Calculated properties

[hybrid DFT (HSE06)] ordered ZnSe0.5Te0.5 in P3m1: theoretical largest energy gap near the Fermi level = 1.470 eV, theoretical HOMO-LUMO energy gap ΔEHL = 1.470 eV [lab value: ZnSe0.5Te0.5 (alloy, F-43m): band gap = 2.3 eV]
[DFT (PBEsol)] SnGeSb2Se2Te3 in Cm, (010) surface, 8.9 Å thin film: surface energy per unit area = 0.3 J/m^2
[PET-OMAD-S+D3(BJ) (machine-learned potential)] In2Al3PAs4 in Imm2: lowest optical-branch frequency at the BZ center (negative for an imaginary mode) = 44.09 cm⁻¹
[MACE-MPA-0 (machine-learned potential)] ZrSiGeO6 in P2 (remark: doubtful: the cell and its end members may not have kept one structure): E_mix (ref. ZrSi2O6 and ZrGe2O6, both C222) = 9.91 meV/atom
[DFT (LDA)] ST12 Ge, neutral F interstitial (F_i), vs. pure elements, 24 atoms/cell (remark: doubtful: it includes the strain energy of another functional's geometry): formation enthalpy = -2.6 eV
[DFT (PBE)] lithium manganese arsenide (LiMnAs) in P4/nmm, (100) surface, 5.7 Å thin film (remark: not the ground state): net magnetization = 0.9 μ_B/atom
[HSEsol] Si6CGe5 in Pmm2, Si-site B (B_Si) (site 2 of 4), 1 out of 12 (remark: doubtful): M_tot per cell = 0.001 μB, largest on-site spin moment = 0.000 μB
[DFT (r2SCAN)] Sr2CeSnO6 in P4/mmm: average volume per atom = 15 Å3/atom
[SevenNet-l3i5 (machine-learned potential)] SnPb3Te4 in Pm-3m: bulk modulus = 39 GPa
[DFT (PBEsol)] SnSi4C5 in I-4m2, As substituting for C (site 3 of 3), 1 in 25 (remark: doubtful): ΔE_sub = 2.5 eV
[LDA (VWN)] ordered Ga0.5Al0.5 in Aem2, (100) surface, 9.1 Å thin film (remark: doubtful): density of states within about 0.2 eV of the Fermi energy = 0.234 states/eV per atom
[DFT (PBEsol)] beta-NiH, (001) surface, 11.0 Å thin film: film thickness (nucleus to nucleus) = 9.526 angstrom, separation of the closest pair of atoms = 1.751 angstrom
[DFT (PBEsol)] rock-salt ZrN in Fm-3m (remark: doubtful: it includes the strain energy of another functional's geometry): enthalpy of formation = -2.0 eV per atom [lab value: formation enthalpy = -365.5 kJ/mol (B1)]
[PBE0@PBE] rock-salt PbTe in Fm-3m, (110) surface, 13.6 Å film: E_vac − E_CBM = 3.5 eV [lab value: PbTe (Fm-3m): electron affinity = 4.7 eV]
[PET-MAD-S 1.6 (machine-learned potential)] ordered Ga0.75Al0.25As in Pm, neutral Ga vacancy (V_Ga) (site 5 of 6), vs. pure elements, 32 atoms/cell: formation enthalpy = 3.6 eV
[DFT (r2SCAN)] intermetallic NaAu2 in I4_1/amd, -0.5% biaxial strain in the (001) plane: density of states within about 0.4 eV of the Fermi energy = 0.259 states/eV per atom